First-principles data

## freestanding (001)-oriented tetragonal Hf$_{0.5}$Zr$_{0.5}$O$_2$ (P42/nmc) thin film with a thickness of 6 cation layers, (hkl) relative to a 3.6 Å × 3.6 Å × 5.2 Å cell, planes alternately Hf and Zr, 3 O → 2 N, 1 times per face per 26 Å² cell
HSE06 on r²SCAN+rVV10 geometries results
remark: not checked against measurements; the film left that phase as it relaxed, and what it became depends on the search; the bare film is only metastable
substitution energy relative to the bare film per 3 O replaced with 2 N, with NH$_3$ as reactant and H$_2$O as product (negative if favourable): 4.731 eV

## a free-standing (112) film of 8 cation layers cut from tetragonal (P42/nmc) HfO2, indexed on a 3.6 × 3.6 × 5.2 Å cell, with 1 × (O replaced by 2 F) on each face per 36 Å² cell
one-shot HSE06 on r²SCAN+rVV10 orbitals and geometries results
remark: not checked against measurements; the bare film is only metastable; it may have no barrier to the lower form; only metastable
E(products) − E(reactants) per O replaced by 2 F when the clean slab reacts with HF and liberates H$_2$O: -3.416 eV
shift in bulk-based ionization potential from the bare-slab value (averaged over both surfaces): 2.86 eV